crystal, space group, theory, high-energy cut-off of the phonon spectrum [meV]
Sc4AsTe3, Cmmm, PBEsol + SOC, 32